crystal  space group  case  theory  remark  result
TaWGe2Si2  -  (100) film, about 8 Å thick (on the ordered crystal's own axes), with C for the outermost Ge  RPBE  -  E_vac − E_F 4.4 eV
Cd4Zn2Se3Te3  No. 8  -  PBEsol  -  bulk modulus B_0 49 GPa
Sb4S3SeTe2  No. 6  2D slab, 2 layers thick  LDA  doubtful  E_vac − E_VBM 5.1 eV
SnTiHf2Y4O14  No. 12  -  TPSS  -  conduction-band effective mass 1.66 mₑ
ordered Sn0.5Si0.5O2  No. 141  Ta_{Sn} defect, Ta doping level: 16.7%  PBE  -  unit-cell parameter a 6.605 Å; unit-cell parameter c 6.121 Å; average of the 8 shortest interatomic distances from the doping site 2.135 Å; change in average atomic volume 1.179 %
hafnium(IV) sulfide  No. 186  -  PBE+D3(BJ)  -  average volume per atom 22 A^3/atom
LaAlO3  Imma  Ge substituting for Al, 1 in 8  PBEsol  -  substitutional energy 6.0 eV
HfTiO4  Pmma  (100) surface, 7.8 Å film  PBE  -  EA 4.3 eV